First-principles data

monoclinic hafnia, Si–W defect pair (Si_Hf–W_Hf), spin-1 center in the 0 charge state, symmetry close to C1 by HSE06 → N↑ − N↓ summed over all Hf atoms 0.05 electrons, N↑ − N↓ summed over all O atoms 0.41 electrons, N↑ − N↓ summed over all Si atoms 0.01 electrons, N↑ − N↓ summed over all W atoms 1.53 electrons